compound	symmetry	system	method	remark	result
the reaction CH3CH2I* → CH2CH2I* + H* on Rh(111) precovered with 9.9 F per nm²	-	1.01 nm² cell	optB88-vdW//rev-vdW-DF2	not checked against measurements	reaction energy (each species adsorbed separately) 0.59 eV
fluorine interstitial defect in a-In-Zn-O, In/Zn = 1/5	-	mean over sites	HSE06 (relaxed in HSE06)	a learned potential made the glass; not checked against measurements; a lower hop is often missed; one hop doesn't show how mobile it is	lowest single-hop barrier (charge -1, F moves to another place) 0.97 eV
otherwise H-terminated Ge(001)-(2×1)	-	reaction GeH2* → Ge* + H2(g) (elimination from an adsorbed fragment; the group's H leaves with one of its own H atoms) bridging the two atoms of one dimer (Ge and Ge), 2.56 nm² cell	HSE06-D3(BJ)//r2SCAN+rVV10 with a ωB97M-V cluster correction	not checked against measurements; the surface rearranged as it relaxed	activation barrier 1.22 eV; reverse barrier (from the adsorbed products) 0.54 eV
surface reaction SiH3N(CH3)2(ads) → N(CH3)2(ads) + SiH3(ads) on Co/Si-terminated CoSi(100) with preadsorbed Si at a coverage of 13.7 nm⁻²	-	1.17 nm² cell	rev-vdW-DF2	-	N-Si distance in the transition state (breaking bond) 2.00 Å; magnitude of the transition state's imaginary frequency (rigid slab) 178 cm-1; net Bader charge on the adsorbate in the transition state -0.29 e; zero-point correction to the forward barrier -0.04 eV
gas-phase abstraction Ta((CH3)3CN)(N(CH3)2)3 + CH3 → Ta(CH3C(CH2)(CH3)N)(N(CH3)2)3 + CH4	-	-	r2SCAN-D4//ωB97X-D3(BJ)	the same calculation in ωB97M-V missed its lab check on transition metals' reaction enthalpies	reaction enthalpy at 298 K -12.2 kJ/mol
aqueous cleavage of the Zn-O bond of Zn(OH)(H2O)2-OZn(OH)(H2O)2 (a cluster model of an oxide of In, Ga, Zn or Sn, such as IGZO or ITO) by HF2⁻ with NH4⁺	-	3 further explicit waters, etchant at 1 mol/L, its parts already together, a path on which the metal first binds the new group	ωB97M-V/SMD//B3LYP-D4	this method missed its lab check; the metal has fewer neighbors than in many solids, so may react far more easily than its film; the metal may hold too few waters; ωB97M-V's barriers on metals are below measured ones; forms with a further bridge, which can be much lower, were left out	gas-phase electronic part of the Gibbs energy barrier at 25 °C 57.2 kJ/mol; continuum solvation part of the Gibbs energy barrier at 25 °C 2.0 kJ/mol; zero-point part of the Gibbs energy barrier at 25 °C -1.2 kJ/mol; thermal enthalpy part of the Gibbs energy barrier at 25 °C -3.2 kJ/mol; entropic (-TΔS) part of the Gibbs energy barrier at 25 °C 8.2 kJ/mol
second transition state of Sn-O bond cleavage in the SnO cluster model Sn(OH)-OSnOH by H2O2 in aqueous solution, the O-O bond of H2O2 retained	-	3 further explicit waters, etchant at 1 mol/L, a path on which the metal first binds the new group; at this point: Sn-O forms and H transfer	ωB97M-V/SMD//B3LYP-D4	-	Sn-O Wiberg bond order (bond to the leaving group) 0.43; intrinsic atomic orbital charge on the central Sn 1.08 e; intrinsic atomic orbital charge on the leaving O -0.86 e; Sn-O Wiberg bond order (forming bond) 0.16
bilayer of GaSe-type GaInS2 (S-In-Ga-S from the bottom) on HfSe2 in AbC CbbC stacking	-	sites lettered from the bottom, anions in capitals, strained to a common lattice	rev-vdW-DF2	not checked against measurements	electrostatic potential step (vacuum above minus below) 379.5 mV
trigonal Ni2Al3	P-3m1	vacancy-assisted Cr migration, on Ni's site, paired with a vacancy of Ni	r2SCAN	-	Bader charge of Cr (at the transition state) -0.05 e; magnetic moment of Cr (at the transition state) 2.78 μB; relaxation volume (at the transition state) 7.2 Å³; shortest Cr-Al distance (at the transition state) 2.53 Å; shortest Cr-Ni distance (at the transition state) 2.66 Å
CO/a-Si3N4 (4.3 F nm⁻², 4.3 NH nm⁻²)	-	coverage 0.86 per nm², intact	r2SCAN+rVV10	one small patch, and a learned potential made the glass; the surface is metastable, as it has a lower form; at best metastable, as a reacted form is lower in r2SCAN+rVV10	shortest nonbonded distance from adsorbate C to surface H 2.54 Å; largest change in C-O bond length on adsorption -0.001 Å
Mn_Al at the CSL interface between Al3Sc(111) and wurtzite AlN(000-1) with N termination of the AlN	-	one solute atom per 1.16 nm², matched at 4:13 surface cells, rotated by 13.9°, AlN strained by 3.2% and 3.2%	PBEsol	the same calculation in r2SCAN missed its lab check; an idealized interface, with no sites tried inside the AlN; the conductor would break within itself first; the fracture surfaces are metastable	Rice-Wang change in the work of separation per solute atom (negative if embrittling) (solute on the Al3Sc fracture surface) 0.42 eV
amorphous In-Ga-Zn oxide (In:Ga:Zn = 1:4:1)	-	Ga atom (bonded to 4 O at 1.81 to 1.91 Å), defect-free, quenched sample 5	HSE06 on r2SCAN geometries	such values missed their lab check; a learned potential made the glass	quadrupole coupling C_Q of ⁷¹Ga 19.8 MHz